Computed values

Within DFT (LDA), a two-dimensional structure of RuFeBr6 (R3) (1-layer-thick film) is found to have an E_vac − E_F of 5.97 eV.